[r2SCAN+rVV10] slab model of the monoclinic HfO2 (100) surface (P21/c, free-standing, 6 cation layers), double-sided HCl adsorption, 1 per side per 27 Å² cell (remark: the same calculation in HSE06 missed its lab check; sensitive to the arrangement of H; the k-mesh can miss a band edge): mean bulk-based ionization potential (IP) of the top and bottom surfaces = 8.71 eV
[one-shot HSE06 on r2SCAN+rVV10 orbitals and geometries] freestanding (001)-oriented tetragonal ZrO2 (P42/nmc) thin film with a thickness of 6 cation layers, indexed with a = 3.6 Å, b = 3.6 Å, c = 5.2 Å, (2×1) surface cell, unpassivated (remark: not checked against measurements; the k-mesh can miss a band edge): average ionization potential of the two surfaces = 8.37 eV, depth of the conduction band minimum below the vacuum level, averaged over both faces = 3.24 eV, theoretical electronic band gap (counting any surface states) = 5.13 eV
[r2SCAN+rVV10] slab model of the monoclinic Hf0.5Zr0.5O2 (-111) surface (P21/c, free-standing, 5 cation layers), 1 HCl adsorbed on each side of the slab per 44 Å² cell, alternating Hf and Zr cation planes (remark: the same calculation in HSE06 missed its lab check; sensitive to the arrangement of H; the k-mesh can miss a band edge): mean bulk-based ionization potential (IP) of the top and bottom surfaces = 7.37 eV